1. NH3 adsorbed on Ir(111) precovered with 7.8 CO per nm², 1.03 nm² cell: optB88-vdW//rev-vdW-DF2 (remark: the same calculation in rev-vdW-DF2 missed its lab check on clean surfaces) binding energy to the surface (negative if bound) -0.90 eV, E$_{ads}$ − E$_{ads}$(clean surface), positive if weaker 0.37 eV
2. SiHCl$_{3}$ on Si-terminated CoSi$_{2}$(111) with 5.4 Co atoms per nm² preadsorbed, lateral cell area: 1.12 nm²: optB88-vdW//rev-vdW-DF2 (remark: the same calculation in rev-vdW-DF2 missed its lab check on clean surfaces; it may split as it lands) binding energy to the surface (negative if bound) -1.02 eV
3. RuCl4 adsorbed on CH3-precovered Ru(0001) with 5.9 CH3 per nm², slab cell with a surface area of 1.02 nm²: RPBE//rev-vdW-DF2 (remark: the same calculation in rev-vdW-DF2 missed its lab check on clean surfaces) binding energy to the surface (negative if bound) -1.91 eV
4. NH2 adsorbed on AlN(0001), with OH on three in four of the top Al atoms and H2O on the rest, coverage 1.00 per nm², intact: RPBE-D3//r2SCAN+rVV10 (remark: not checked against measurements; the slab has an unscreened polarization field; the surface is metastable, as it has a lower form) ΔE$_{ads}$ (negative means binding) -0.42 eV
5. (CH$_{3}$)$_{3}$CNH$_{2}$ on O-precovered Mo(110) (10.7 O/nm²), lateral cell area: 1.12 nm²: rev-vdW-DF2 (remark: this method missed its lab check on clean surfaces; the layer has a lower arrangement that the search missed) binding energy to the surface (negative if bound) -1.44 eV
6. O$_{3}$ on a 2×2 GaAs(100) surface terminated in As dimers, one H per dimer, molecular adsorption, coverage 0.78 nm⁻²: ωB97M-V//r2SCAN+rVV10 (remark: not checked against measurements; at best metastable, as a reacted form is lower in r2SCAN+rVV10; a bond of the surface opens) ΔE$_{ads}$ (negative means binding) -2.70 eV
7. Ta(CH$_{3}$)$_{3}$Cl$_{2}$ on Al-terminated Al$_{3}$Ta(110) with 17.2 H atoms per nm² preadsorbed, lateral cell area: 1.4 nm²: RPBE//rev-vdW-DF2 (remark: the same calculation in rev-vdW-DF2 missed its lab check on clean surfaces; the surface itself rearranges; the layer rearranges into a higher form than its reference, and a lower one may exist; the search may have missed a lower arrangement of the layer; may include a further rebuilding of the surface) binding energy to the surface (negative if bound) 0.49 eV, E$_{ads}$ − E$_{ads}$(clean surface), positive if weaker 0.30 eV
8. acetic acid adsorbed on Si(111), with one OH on each top Si atom, molecular adsorption, coverage 0.87 nm⁻²: r2SCAN+rVV10 (remark: not checked against measurements; an idealized termination) ΔE$_{ads}$ (negative means binding) -0.84 eV